DFT results

| Compound | Space group | System | Theory | Remark | log₁₀ of the permeability Φ (atoms m⁻¹ s⁻¹) at 100 °C | log₁₀ of the permeability Φ (atoms m⁻¹ s⁻¹) at 400 °C | log₁₀ of the permeability Φ (atoms m⁻¹ s⁻¹) at 800 °C |
|---|---|---|---|---|---|---|---|
| Co | #225 | O_i diffusion, ferromagnetic host, exposed to H2O and H2 at 1 bar each, treated as a dilute solid solution with no compound precipitation | PBEsol + harmonic transition-state theory on rescaled RPBE geometries and vibrations | the same calculation in RPBE missed its lab check on diffusivities | -22.4 | -3.2 | 5.8 |
| NiAl | #221 | O_i diffusion, H2O/H2 atmosphere at 1 bar per gas, treated as a dilute solid solution with no compound precipitation | RPBE + harmonic transition-state theory on rescaled r²SCAN geometries and vibrations | not checked against measurements; rough, as the barrier is comparable to kT | -7.4 | 4.9 | 10.8 |
| Cu | Fm-3m | I migration by the interstitial mechanism, at rest I takes a site of Cu and pushes that atom out, under 1 bar of I2, as if the solution stayed dilute and no compound formed | RPBE + harmonic transition-state theory on rescaled r²SCAN geometries and vibrations | not checked against measurements; the small cell strains the interstitial, raising its energy; the small cell strains the saddle, raising its energy | -70.3 | -30.9 | -12.6 |
| Ta | #229 | H_i diffusion, H2 pressure of 1 bar, dilute-solution approximation, neglecting tunneling and compound formation | PBEsol + harmonic transition-state theory on rescaled r²SCAN geometries and vibrations | the same calculation in r2SCAN missed its lab check on activation energies; beyond the dilute limit, so only a formal value | 23.0 | 21.3 | 20.5 |
| Ta2C | #164 | H_i diffusion, without tunneling correction, along the fastest diffusion direction, parallel to the (001) plane, p(H2) = 1 bar, dilute-solution approximation, compound formation ignored | PBEsol + harmonic transition-state theory on rescaled r²SCAN geometries and vibrations | not checked against measurements; beyond the dilute limit, so only a formal value | 18.9 | 19.0 | 19.0 |
| Mo3Al | #223 | O_i diffusion, O2 atmosphere at 1 bar, treated as a dilute solid solution with no compound precipitation | r²SCAN+rVV10 + harmonic transition-state theory on rescaled r²SCAN geometries and vibrations | not checked against measurements | 13.0 | 15.3 | 16.4 |
| Mo | #229 | N_i diffusion, N2 atmosphere at 1 bar, treated as a dilute solid solution with no compound precipitation | r²SCAN+rVV10 + harmonic transition-state theory on rescaled r²SCAN geometries and vibrations | the same calculation in r2SCAN missed its lab check on diffusivities | 0.2 | 8.1 | 11.9 |
| Al3Sc | Pm-3m | He migration by the interstitial mechanism, under 1 bar of He, as if the solution stayed dilute and no compound formed | r²SCAN+rVV10 + harmonic transition-state theory on rescaled r²SCAN geometries and vibrations | not checked against measurements | -38.8 | -14.1 | -2.7 |
| TaC | Fm-3m | B migration by the interstitial mechanism, under 1 bar each of B2H6 and H2, as if the solution stayed dilute and no compound formed | PBEsol + harmonic transition-state theory on rescaled r²SCAN geometries and vibrations | not checked against measurements | -41.2 | -10.5 | 3.8 |
| CuAl2 | I4/mcm | N migration by the interstitial mechanism, in the fastest direction, along [001], under 1 bar each of NH3 and H2, as if the solution stayed dilute and no compound formed | r²SCAN + harmonic transition-state theory | not checked against measurements; beyond the dilute limit, so only a formal value | 10.6 | 16.5 | 19.4 |
| Ir | #225 | I_i diffusion, I displaces a lattice Ir atom and takes its site en route, HI and H2 partial pressures of 1 bar each, dilute-solution approximation, compound formation neglected | RPBE + harmonic transition-state theory on rescaled r²SCAN geometries and vibrations | not checked against measurements; the small cell strains the interstitial, raising its energy; the small cell strains the saddle, raising its energy | -170.2 | -86.8 | -48.0 |
| TiSi2 | #70 | P_i diffusion, at the energy minimum P displaces one Si and sits on its site, along [100], the direction of fastest diffusion (a ≤ b ≤ c), p(PH3) = p(H2) = 1 bar, dilute-limit approximation, compound formation neglected | RPBE + harmonic transition-state theory on rescaled r²SCAN geometries and vibrations | not checked against measurements; a lower, broken-up form of the interstitial isn't counted; one saddle of the network is mostly a move of host atoms, with an assumed prefactor; an unconverged hop may be higher | -11.4 | 3.5 | 10.5 |